First-principles data

[r2SCAN ΔSCF on r2SCAN+rVV10 geometries] pristine GaN (10-10) facet, C atom (bonded to 3 H and In; C-In 2.17 Å) of intact adsorbed InMe3, adsorption density 1.01 nm⁻² (remark: not checked against measurements; at best metastable, as a reacted form is lower): ΔEB(C 1s) relative to gas-phase TMIn (C bound to 3 H and In) = -1.10 eV, ΔBE_initial(C 1s) vs. C bonded to 3 H and In in gas-phase InMe3 = 0.17 eV, relaxation contribution to the C 1s BE shift relative to C bonded to 3 H and In in the free InMe3 molecule = -1.27 eV
[PBEsol + Kubo-Greenwood] amorphous solid Ti60N15O25, melt-quench model, fixed atomic positions (remark: the same calculation in r2SCAN missed its lab check on glasses; a learned potential made the glass): residual electrical resistivity = 240 μΩ cm
[HSE06 (relaxed in HSE06)] an O vacancy in amorphous In-Sb oxide (In:Sb = 5:1) (remark: a learned potential made the glass; probably too shallow; leaves out levels buried in the valence band; some of its traps are shallow in r2SCAN, and may ionise in a larger cell): σ_sites of the occupied KS defect level, charge 0 = 0.32 eV
[r2SCAN+rVV10 on rescaled rev-vdW-DF2 geometries] F diffusion into the W(100) surface, θ_F = 1.2 atoms/nm², lowest surface minimum → lowest subsurface minimum ≤ 2.15 Å deep (remark: not checked against measurements): energy barrier for the entire pathway, neglecting zero-point vibrational energy = 7.11 eV
[PBEsol on r2SCAN+rVV10 geometries] isolated slab with 6 metal-atom layers built from bulk ferroelectric Pca21 HfO2 in the (010) orientation, polar axis c, 2×1 cell, bare, doped with 1 La for Hf and 1 interstitial H per 53 Å² cell, dopants in the second cation layer at the face with the higher vacuum level before doping (remark: not checked against measurements): solution energy with chemical potentials set by H2O, hexagonal La2O3 and monoclinic HfO2 = -0.935 eV per La, change in vacuum level difference upon doping (initially higher-E_vac face minus initially lower-E_vac face) = -0.02 eV
[optB88-vdW on rev-vdW-DF2 geometries] bare α-Al2O3(1-102), ordered monolayer of the amine C10H6F17N (R-NH2 → RNH2*, R = 1H,1H,2H,2H-perfluorodecyl), 3.08 molecules per nm², 3 per cell (remark: not checked against measurements): reaction energy per molecule relative to the uncoated surface and gas-phase molecules (negative = favorable) = -2.94 eV
[r2SCAN ΔSCF on r2SCAN+rVV10 geometries] Ir(111) with one fcc-bound O atom per four top-layer Ir atoms (2×2 periodicity), Ir atom (bonded to 9 C) of intact adsorbed (1,5-cyclooctadiene)(ethylcyclopentadienyl)iridium, adsorption density 0.98 nm⁻² (remark: its lab check passed, but had no case like this; less sure for a transition metal in a compound): Ir 4f7/2 core-level binding energy relative to EF (calibrated against one experimental peak) = 61.59 eV, Ir 4f7/2 core-level shift with respect to the substrate line = 0.78 eV, initial-state Ir 4f7/2 chemical shift referenced to the substrate signal = -0.69 eV, core-hole screening contribution to the Ir 4f7/2 BE shift relative to the substrate signal = 1.47 eV
[r2SCAN+rVV10] one Cr atom on free-standing monolayer 1H-MoS2 with one S vacancy in the upper face, at 6% biaxial tension, at the transition state for passing through: sheet distortion energy (E_dist) = 1.51 eV
[rev-vdW-DF2//r2SCAN+rVV10] clean AlSb (110), neutral Sn atom on Al's site, cell cross-section 1.61 nm² parallel to the surface (remark: r2SCAN+rVV10 missed its lab check): E_seg (layer 6 → top layer), negative if favorable = -0.80 eV, segregation energy, 6th atomic layer → 2nd atomic layer (negative = favourable) = -0.26 eV, ΔE_seg from layer 6 to layer 3, negative when the atom prefers layer 3 = -0.22 eV, E_seg(6→4), negative = favourable = -0.12 eV
[rev-vdW-DF2] the reaction Al(acac)(CH3)2* → Al(CH3)2* + acac* on Cu(111), acac: acetylacetonate (remark: DFT didn't follow the whole path): length of the breaking Al-O bond in the transition state = 3.17 Å, magnitude of the imaginary frequency at the transition state in the rigid-slab approximation = 66 cm⁻¹, Bader charge on the adsorbate in the transition state (net) = -0.18 e, ΔE_ZPE‡ for the forward reaction = -0.06 eV
[GGA-PBEsol] germanium, complex of F in an interstitial position and F in an interstitial position, at the measured lattice, charge 0, C2h symmetry (remark: the cell may be too small): minimum F-Ge bond distance at the defect in the 64-site cell with one k-point = 1.979 Å, length of the F-Ge bond (the defect's 2nd shortest) calculated with one k-point in a cell of 64 lattice sites = 1.979 Å
[RPBE//r2SCAN+rVV10] α-cristobalite SiO2(101) with 4.9 single silanols per nm², reaction O-Fe(C5H5)* + O3 → O-Fe(C5H5O3)* (oxidant's insertion; following O-H* + FeCp2 → O-Fe(C5H5)* + CpH; the grafted Fe is bonded to one O and one OH of the surface), 1.63 nm² cell (remark: not checked against measurements; a barrierless path may exist; one determinant describes ozone poorly): forward barrier from an intermediate state = 0.46 eV, relative energy of the transition state (zero = separated reactants) = 0.11 eV, energy barrier of the reverse step = 0.48 eV
[HSE06] N_O-F complex near the a-HfO2/a-In2O3 interface, in the amorphous In2O3, 0.6 Å away from interface 1 (remark: one site in one model; its depth differs with its charge): total spin magnetic moment (q = 0) = 0.00 μ_B
[GGA-PBEsol] hafnium monocarbide in Fm-3m, cubic, tensile axis ∥ [100], all other σij = 0: Cauchy stress at 1% tensile strain = 4.87 GPa, Cauchy stress at 2.5% tensile strain = 11.3 GPa, Cauchy stress at 5% tensile strain = 19.7 GPa, Cauchy stress at 7.5% tensile strain = 25.8 GPa
[HSE06] 4H-silicon carbide in P63mc, hexagonal, complex of Si-site Al and Si-site vanadium, lowest formation energy configuration for each q (remark: not checked against measurements): relaxation volume for q = -1, EF at the VBM = 7.5 Å^3, relaxation volume in charge state -1 with the Fermi level at the conduction band minimum = 7.1 Å^3, slope of defect formation energy vs. (001) biaxial tensile strain, charge state -1, Fermi level at VBM = -200 meV/%, strain derivative of the defect formation energy for uniaxial stress along [100] (tensile strain positive), charge state -1, EF at the VBM, minimum over defect orientations = -84 meV/%, max ∂E_form/∂ε for [100] uniaxial stress, tension positive, maximum taken over orientations, charge state q = -1, εF = VBM = -69 meV/%
[PBE0-D3(BJ) on r2SCAN+rVV10 geometries] amorphous-phase Y2O3, one Ar atom, energetically preferred site in one glass model, centered 1.84 Å from the nearest atom of the unperturbed network, closest approach Ar–O at 2.61 Å (remark: not checked against measurements; a learned potential made the glass; bonds of the glass change): insertion energy (from the gas phase, negative when bound) = 0.96 eV